Simulation summary

Calculations on solid Ti(C5H5)2(OMe)Cl (Pbca molecular crystal, 8 f.u. per primitive cell) with r2SCAN-D4//rev-vdW-DF2 (remark: the same calculation in rev-vdW-DF2 missed its lab check on differences between like compounds) yield an energy of sublimation in the static-lattice approximation of 103.3 kJ/mol, a molar enthalpy of sublimation at T = 298 K, taken as the electronic sublimation energy minus 2RT of 98.4 kJ/mol and a D4 term of the sublimation energy excluding zero-point and thermal effects of 54.6 kJ/mol.

Calculations on the reaction AlH3(N(CH3)3)* → AlH2(N(CH3)3)* + H* on Al/Ni-terminated NiAl(110) precovered with 1.2 acac per nm² (1.64 nm² cell, acac: acetylacetonate) with harmonic transition-state theory on optB88-vdW//rev-vdW-DF2 (remark: the same calculation in rev-vdW-DF2 missed its lab check on clean surfaces' barriers; may be too fast, as any rise to the separated fragments isn't counted) yield a log10 of the rate constant of the forward reaction in s⁻¹ at 200 °C of 12.0, a log10 of the rate constant of the forward reaction in s⁻¹ at 300 °C of 12.2, a log10 of the rate constant of the forward reaction in s⁻¹ at 400 °C of 12.4 and a log10(reaction probability per collision from the gas) at 300 °C, site blocking by the layer ignored of 0.0.

With RPBE//rev-vdW-DF2, we obtain for cyclo[CH(SiH3)CHCHCHCH]* -> (Cp)* + SiH3* on Co/Si-terminated CoSi2(110) (remark: not checked against measurements) a Δ_rE for separately adsorbed species of -0.53 eV.

Calculations on an unsupported (100) film with a thickness of 0.48 nm, made of tungsten (space group #229) (3-atomic-layer-thick film) with DFT (r2SCAN) (remark: magnetic here, unlike the bulk, perhaps spuriously; functionals differ widely on its moments) yield a maximum atomic magnetic moment of 0.87 μB, a minimum local magnetic moment (negative if antiparallel to the largest) of -0.16 μB and a sum of local magnetic moments per 3-atom cell of 1.58 μB.